Calculated properties

r2SCAN run on rutile TiO2 in P42/mnm, Li on Ti's site (remark: this charge state isn't settled) finished: on-site magnetic moment of Li in the 0 charge state, integrated over the PAW sphere = 0.00 μ_B